First-principles data

When a Zn atom (bonded to 5 O; 3.97 Å from the defect) at interstitial H (charge -1; as a hydroxyl; nearest metals Ga at 2.3 Å, Ga at 2.4 Å, Ga at 3.0 Å, Ga at 3.0 Å and Ga at 3.1 Å) in a-InGaZnO<sub>4</sub> (low density, 5.53 g/cc) is calculated with HSE06 on r2SCAN geometries (remark: such values missed their lab check; a learned potential made the glass; metals trap two of the electrons, and in HSE06 such forms are almost never as stable as charge +1; includes a lasting rearrangement of the glass; the sign means little, as η is near 1), the zinc-67 quadrupolar coupling C_Q is 11.5 MHz.
When amorphous Ga<sub>2</sub>O<sub>3</sub> containing an O_i defect (site that at defect charge 0 hosts a peroxo group, with two O–Ga bonds of 1.89 and 2.02 Å from one O and two of 1.88 and 2.05 Å from the other) is calculated with HSE06 (remark: a learned potential made the glass; not checked against measurements, and a related check on crystals missed; one site in one model), the (0/−2) transition level above the valence band is 1.72 eV.
We ran r2SCAN+rVV10 on the band of the rock of CH3 bonded to Si (mixed with the antisymmetric Si-C stretch of CH3 bonded to Si; the lower in wavenumber of 2 such; 2 modes per cell) at the reacting site after the step O-H* + SiMe3(NMe2) → O-SiMe3* + HNMe2 on a-Al<sub>2</sub>O<sub>3</sub> (7.2 OH/nm²) (simulation cell of 1.1 nm²) (remark: one small patch, and a learned potential made the glass; the product may have lower forms) and found that its weight of the assigned motion in the band is 73 %.
We ran r2SCAN+rVV10 on a free-standing (101) film of 8 cation layers cut from polar orthorhombic (Pca21) HfO2 (polar axis c, with 4 H2O taken up on each face and 1 × (H⁺ taken off on the positive face and H⁺ added on the negative face) per 36 Å² cell) (remark: not checked against measurements) and found that its bulk-referenced out-of-plane strain between cation planes 7 and 8 (labeled from the face with positive bound polarization charge) is -1.7 %.